First-principles data

formula  case  theory  average distance between the defect B atom and 4 neighboring O atoms [Å]  net spin magnetic moment [μ_B]
zircon-type hafnium orthosilicate  boron–titanium complex (BSi–TiHf), C2v-symmetric defect, net charge -1  DFT (r2SCAN)  1.502  0